Computed values

Q: What does r²SCAN+rVV10 give for a Pca2_1 ZrO2 (001) slab in vacuum (6 cation layers) (polar axis ∥ c, 1 × (O → N at the P+ surface, O → F at the P− surface)/27 Å²) (remark: not checked against measurements)?
A: The surface stress along the cell's 5.06 Å edge (positive if tensile) is -0.31 N/m, the surface stress perpendicular to the cell's 5.06 Å edge (positive if tensile) is -1.15 N/m and the magnitude of the shear surface stress along the cell's 5.06 Å edge is 0.40 N/m.